PET-OMAD-S (machine-learned potential) gives SnSi2O6 (C2) (+1% uniaxial strain along [100]) an energy relative to the unstrained cell of 0.175 meV/atom and a uniaxial stress, positive in tension of 0.393 GPa.
SevenNet-l3i5 (machine-learned potential) predicts that Rb4AgFeF8 (C2/m) (+2% uniaxial strain along [010], other dimensions held) (remark: not the ground state) has an energy relative to the unstrained cell of 1.623 meV/atom and a uniaxial stress, positive in tension of 1.255 GPa.
PET-OMat-S (machine-learned potential) gives a sheet of Hf6S10TeSe (+3% biaxial strain in its plane) an energy relative to the unstrained cell of 18.66 meV/atom and a mean in-plane stress, positive in tension of 2.393 N/m.
GGA-PBE gives GeSi8C (Imm2) (+1.12% shear strain between [010] and [100]) an energy relative to the unstrained cell of 0.340 meV/atom and a shear stress of 0.535 GPa.
rigid-ion Morse (force field) predicts that natisite-type Li2TiSiO5 (-0.75% biaxial strain in the (001) plane) (remark: doubtful: it relaxed to a cell whose proportions differ from the given one's by over 8%) has an energy relative to the unstrained cell of 0.825 meV/atom and a mean in-plane stress, positive in tension of -1.809 GPa.
SevenNet-l3i5 (machine-learned potential) predicts that CoCuGaSb (Pmc21) (+2% biaxial strain in the (001) plane, other dimensions held) has an energy relative to the unstrained cell of 6.673 meV/atom and a mean in-plane stress, positive in tension of 3.115 GPa.
GGA-PBEsol gives HgZnTe2 (R3m) (+2% biaxial strain in the (11-20) plane, other dimensions held) an energy relative to the unstrained cell of 7.578 meV/atom and a mean in-plane stress, positive in tension of 1.928 GPa.
PET-OMAD-S (machine-learned potential) predicts that Y2O3 (R-3c) (+1.5% biaxial strain in the (0001) plane) has an energy relative to the unstrained cell of 6.976 meV/atom and a mean in-plane stress, positive in tension of 4.928 GPa.
CHGNet 0.3.0 (machine-learned potential) predicts that β-Si3N4 (P63/m) (+1.2% uniaxial strain along [1-100]) has an energy relative to the unstrained cell of 1.148 meV/atom and a uniaxial stress, positive in tension of 2.939 GPa.
MACE-MPA-0 (machine-learned potential) predicts that GeSi13 (Cm) (-3% biaxial strain in the (001) plane) has an energy relative to the unstrained cell of 17.77 meV/atom and a mean in-plane stress, positive in tension of -4.672 GPa.
GGA-PBEsol gives a sheet of MoSe2 (+1% uniaxial strain in its plane, at right angles to a shortest lattice vector) an energy relative to the unstrained cell of 0.944 meV/atom and a uniaxial stress, positive in tension of 1.103 N/m.
r²SCAN+D3(BJ) predicts that Mo2Se3Te (P3m1) (-1.5% uniaxial strain along [11-20]) has an energy relative to the unstrained cell of 2.539 meV/atom and a uniaxial stress, positive in tension of -2.555 GPa.
PET-OMat-S (machine-learned potential) gives KLaTi2O6 (P4/mmm) (+3% uniaxial strain along [100], other dimensions held) an energy relative to the unstrained cell of 9.068 meV/atom and a uniaxial stress, positive in tension of 7.532 GPa.
SevenNet-0 (machine-learned potential) gives InGaAl2O6 (Cm) (-2% uniaxial strain along [100]) an energy relative to the unstrained cell of 1.093 meV/atom and a uniaxial stress, positive in tension of -1.408 GPa.
MACE-MPA-0 (machine-learned potential) predicts that BaSrNb2O6 (Fm-3m) (-0.75% biaxial strain in the (001) plane) has an energy relative to the unstrained cell of 1.723 meV/atom and a mean in-plane stress, positive in tension of -2.685 GPa.
rigid-ion Morse (force field) gives MgZn2O3 (P-3m1) (+4.5% biaxial strain in the (0001) plane, other dimensions held) an energy relative to the unstrained cell of 45.11 meV/atom and a mean in-plane stress, positive in tension of 15.59 GPa.
revPBE predicts that LaSb5O12 (R-3m) (+1.2% biaxial strain in the (0001) plane) has an energy relative to the unstrained cell of 2.437 meV/atom and a mean in-plane stress, positive in tension of 2.111 GPa.
MEAM (force field) predicts that gamma′-Ni3Al (+2.4% uniaxial strain along [001]) has an energy relative to the unstrained cell of 3.160 meV/atom and a uniaxial stress, positive in tension of 3.764 GPa.
PET-OMat-S (machine-learned potential) predicts that Ru11Rh (Amm2) (+2.4% biaxial strain in the (010) plane) has an energy relative to the unstrained cell of 30.09 meV/atom and a mean in-plane stress, positive in tension of 14.01 GPa.
SevenNet-0 (machine-learned potential) gives a sheet of PbSnCl4 (+4% uniaxial strain along a shortest lattice vector) an energy relative to the unstrained cell of 3.202 meV/atom and a uniaxial stress, positive in tension of 0.505 N/m.
PBE+D3(BJ) gives SiO2 (P6222) (-1% biaxial strain in the (0001) plane) an energy relative to the unstrained cell of 1.030 meV/atom and a mean in-plane stress, positive in tension of -1.207 GPa.
MACE-MPA-0+D3(BJ) (machine-learned potential) gives ZrSnO4 (C2) (+1.5% biaxial strain in the (001) plane) an energy relative to the unstrained cell of 0.760 meV/atom and a mean in-plane stress, positive in tension of 0.355 GPa.
GGA-PBE gives a sheet of NiPtO4 (+2% biaxial strain in its plane) an energy relative to the unstrained cell of 10.44 meV/atom and a mean in-plane stress, positive in tension of 3.123 N/m.
CHGNet 0.3.0 (machine-learned potential) predicts that L12 NbRu3 (Pm-3m) (-2.4% biaxial strain in the (001) plane) has an energy relative to the unstrained cell of 2.733 meV/atom and a mean in-plane stress, positive in tension of -1.646 GPa.
PET-MAD-S 1.6 (machine-learned potential) gives Nb3AsP2 (Cm) (+3% biaxial strain in the (001) plane) an energy relative to the unstrained cell of 24.26 meV/atom and a mean in-plane stress, positive in tension of 7.755 GPa.
GGA-PBE predicts that In2AlGaO6 (R3) (+2.4% biaxial strain in the (0001) plane, other dimensions held) (remark: doubtful) has an energy relative to the unstrained cell of 17.00 meV/atom.
SCAN gives Cs2PtC2 (P-3m1) (+1.5% uniaxial strain along [0001]) an energy relative to the unstrained cell of 4.971 meV/atom and a uniaxial stress, positive in tension of 3.808 GPa.
rigid-ion Morse (force field) predicts that Mg6ZnO7 (R-3m) (-1% uniaxial strain along [11-20]) has an energy relative to the unstrained cell of 0.784 meV/atom and a uniaxial stress, positive in tension of -2.673 GPa.
SevenNet-l3i5 (machine-learned potential) predicts that W3Ge2Si4 (Fmm2) (+1.2% uniaxial strain along [010]) has an energy relative to the unstrained cell of 1.870 meV/atom and a uniaxial stress, positive in tension of 3.488 GPa.
MACE-MPA-0 (machine-learned potential) gives Na4Br3Cl (Pm-3m) (-1% biaxial strain in the (001) plane) an energy relative to the unstrained cell of 0.792 meV/atom and a mean in-plane stress, positive in tension of -0.493 GPa.
MACE-MPA-0 (machine-learned potential) gives Fe2Co2PtNi3 (P4mm) (-2% uniaxial strain along [001]) an energy relative to the unstrained cell of 1.908 meV/atom and a uniaxial stress, positive in tension of -2.491 GPa.
GGA-PBE gives Al3P2As (Imm2) (+2.4% biaxial strain in the (001) plane, other dimensions held) an energy relative to the unstrained cell of 12.88 meV/atom and a mean in-plane stress, positive in tension of 3.806 GPa.